DFT results

compound; space group; system; method; Néel temperature in the mean-field approximation from disordered local moments [K]
CuCrF6; P2/c; transition: Néel; r²SCAN disordered spins, mean field; 600
FeGeP2; I-42d; transition: Néel; PBE disordered spins, mean field; 1185